{"compound": "Ca₂SnS₃", "space_group": "P-3m1", "method": "MACE-MPA-0 (machine-learned potential)", "mean atomic volume [A^3/atom]": 24}